DFT results

When SiSeS [#127] is calculated with DFT (r2SCAN), the density of states within about 0.4 eV of the Fermi level is 0.164 states/eV per atom.
We ran DFT-PBEsol on Co2Y2O5 [#84] and found that its elastic constant C13 is 98.22 GPa, its elastic constant C33 is 368.9 GPa, its elastic constant C44 is 42.64 GPa, its largest spin moment on one atom is 0.884 μB, its Poisson's ratio (Hill average) is 0.331 and its longitudinal speed of sound in a polycrystal is 6.471 km/s.
When VTe3 [#63] (at 1 gigapascals) is calculated with r2SCAN+D3(BJ), the lattice constant a is 3.514 Å, the lattice constant b is 13.00 Å, the lattice constant c is 8.416 Å, the density is 7.491 g/cm³, the mean distance to the nearest neighbour is 2.723 Å and the shortest distance from V to its first shell of neighbours is 2.675 Å.
When Co2SSe [#122] is calculated with vdW-DF2, the calculated band gap is 0.00 eV.
When Ir3Co [#221] (-1.2% isotropic strain within the (001) plane) is calculated with SCAN+rVV10, the density of states within about 0.2 eV of the Fermi level is 1.196 states/eV per atom, the mean Fermi velocity is 4.517 10⁵ m/s, the energy relative to the unstrained cell is 8.536 meV/atom and the mean in-plane stress, positive in tension is -9.174 GPa.
When BaPdAuGa [R3m] is calculated with DFT (LDA) (remark: doubtful: it includes the strain energy of another functional's geometry), the energy of formation is -0.61 eV/atom.
We ran MACE-MPA-0 (machine-learned potential) on SrMg2As2O8 [R-3] and found that its volume is 12.6 Å³/atom.
We ran BEEF-vdW on Zr3Ge2SiN8 [#160] and found that its density of states within about 0.4 eV of the Fermi level is 0.144 states/eV per atom.
When CdCr2SnO6 [R3] is calculated with WC, the largest spin moment on one atom is 2.586 μB.
When PtNi3Ca8 [#6] (uniaxially strained by -1.6% along [001]) is calculated with DFT (r2SCAN), the density of states within about 0.4 eV of the Fermi level is 0.702 states/eV per atom, the energy relative to the unstrained cell is 0.996 meV/atom and the uniaxial stress, positive in tension is -0.652 GPa.
When Al2CoIr [#123] is calculated with DFT (r2SCAN), the net moment is 0.10 μB/atom.
We ran DFT (r2SCAN) on NaIF6 [#166] and found that its energy of formation is -1.88 eV/atom.